Calculated properties

Compound; Symmetry; System; Functional; Remark; Result
Li2Ni3SbO8; R-3m, No. 166; biaxially strained by +4.5% in the (0001) plane; MACE-MPA-0 (machine-learned potential); -; "elastic strain energy 27.01 meV/atom; mean in-plane stress (negative in compression) 8.737 GPa"
ordered In0.5Ga0.5Se; -; 2D form, under an in-plane biaxial strain of +2.4%; PET-OMat-S (machine-learned potential); -; "elastic strain energy 8.314 meV/atom; average in-plane stress (tensile positive) 1.554 N/m"
ordered Mo0.5W0.5O3; Amm2, No. 38; biaxially strained by -0.8% in the (001) plane; DFT (r2SCAN); doubtful: it includes the strain energy of another functional's geometry; elastic strain energy 1.225 meV/atom
MnCoPd3Ni3; P4mm, No. 99; uniaxial [001] strain of -1%; PET-OMat-S (machine-learned potential); -; "elastic strain energy 0.450 meV/atom; uniaxial stress (tension positive) -1.091 GPa"